{"formula": "Pd8GaAl2", "sg": "Immm, no. 71", "xc": "r2SCAN", "quadrupole coupling size (Al) [MHz]": 1.28, "highest NQR line (Al) [MHz]": 0.383}